Calculated properties

Formula	System	Theory	Remark	Result
glassy Ga$_2$O$_3$	O atom (bonded to 3 Ga; 3.29 Å from the defect) at an O vacancy (charge +2; the missing O was bonded to 3 Ga; nearest metals Ga at 2.1 Å, Ga at 2.1 Å, Ga at 2.2 Å, Ga at 3.1 Å and Ga at 3.1 Å)	HSE06 on r²SCAN geometries	such values missed their lab check; a learned potential made the glass	quadrupole coupling C_Q of ¹⁷O 6.50 MHz
isolated Ag adatom at a close-packed step edge of Pt(100)	-	transition-state theory on PBEsol with r²SCAN+rVV10's prefactor	the same calculation in r2SCAN+rVV10 missed its lab check on barriers	rate per path of hopping along the step's foot (25 °C) 1.5e+06 s⁻¹; rate per path of hopping along the step's foot (100 °C) 2.8e+07 s⁻¹; rate per path of hopping along the step's foot (250 °C) 7.7e+08 s⁻¹; rate per path of hopping along the step's foot (400 °C) 4.8e+09 s⁻¹
the reaction SiH3N(CH3)2* → N(CH3)2* + SiH3* on Si-terminated TaSi2(10-12) precovered with 17.7 Ta per nm²	1.53 nm² cell	RPBE//rev-vdW-DF2	the layer has a lower arrangement that the search missed; the clean surface's value is doubtful; further bonds break past the saddle	energy of the transition state less that on the clean surface, both relative to the gas -2.28 eV
initially bare Si(111), with adatoms and rest atoms (2×2), after adsorbing 10.4 F per nm²	reaction HF(g) → F(surface) + 1/2 H2(g), 1.53 nm² cell	HSE06//r²SCAN+rVV10	r2SCAN+rVV10 missed its lab check on metals; a rebuilt layer, which a real surface needn't reach	mean reaction energy (from zero up to this coverage) -1.70 eV
amorphous mixed oxide of indium, gallium and zinc in the atomic proportions 1:2:1	O atom (bonded to 1 In, 1 Ga and 1 Zn; 2.67 Å from the defect) at an O vacancy (charge 0; the missing O was bonded to 1 In and 2 Ga; nearest metals Ga at 1.6 Å, In at 1.9 Å, Ga at 2.4 Å, Zn at 2.8 Å and In at 3.6 Å)	r2SCAN meta-GGA	not checked against measurements; a learned potential made the glass; with the core hole its sign may differ	initial-state O 1s binding-energy shift (relative to its element's mean in the defect-free film) 0.22 eV; initial-state O 1s binding-energy shift (relative to the same atom without the defect) 0.11 eV
solid C15H30N3S6Sb (SMILES CCN(CC)C(=S)[S][Sb]([S]C(=S)N(CC)CC)[S]C(=S)N(CC)CC)	molecular crystal, SG P21/c, 4 f.u./primitive cell, disordered structure treated as ordered	r²SCAN+rVV10//rev-vdW-DF2	the same calculation in rev-vdW-DF2 missed its lab check on differences between like compounds; melting and decomposition are ignored; a very soft mode may overstate the entropy and pressure	log10 of the vapor pressure in Pa (25 °C) -14.2; log10 of the vapor pressure in Pa (275 °C) 1.4; log10 of the vapor pressure in Pa (325 °C) 2.9; log10 of the vapor pressure in Pa (375 °C) 4.2; sublimation temperature at a vapor pressure of 1 Torr 572 K
SiH$_4$(ads) → SiH$_3$(ads) + H(ads) over EtCp-precovered (1.9 per nm²) Ni/Si-terminated NiSi(111)	supercell area of 1.54 nm²	RPBE//rev-vdW-DF2	an adsorbed state may be short-lived; the saddle has no imaginary mode on a rigid slab; the reactant is unbound in this method, so this means little	activation barrier from the adsorbed reactant 0.38 eV
hydroxylated α-cristobalite SiO$_2$(101) (single silanols, 4.9 OH/nm²)	reaction O-Ti(OtBu)3* + H2O → O-Ti(OH)(OtBu)2* + tBuOH (co-reactant's ligand exchange; following O-H* + Ti(OtBu)4 → O-Ti(OtBu)3* + tBuOH; the grafted Ti is bonded to one O of the surface), cell area 1.63 nm²	transition-state theory on rev-vdW-DF2//r²SCAN+rVV10	r2SCAN+rVV10 missed its lab check on barriers; a higher saddle may lie on the way; the products lie above the transition state	log10 of the rate of crossing the barrier in s⁻¹ (from the gas at 1 Torr, per free site, 100 °C) 3.1; log10 of the rate of crossing the barrier in s⁻¹ (from the gas at 1 Torr, per free site, 200 °C) 2.7; log10 of the rate of crossing the barrier in s⁻¹ (from the gas at 1 Torr, per free site, 300 °C) 2.4; log10 of the rate of crossing the barrier in s⁻¹ (from the gas at 1 Torr, per free site, 400 °C) 2.3; log10 of the rate constant of crossing the barrier in s⁻¹ (from the adsorbed state, 100 °C) 5.2; log10 of the rate constant of crossing the barrier in s⁻¹ (from the adsorbed state, 200 °C) 6.6